First-principles data

Compound & Space group & Functional & Cell volume per atom [A^3/atom] \\
\hline
Y$_3$PtGe$_3$ & C2/m & r2SCAN & 21.4 \\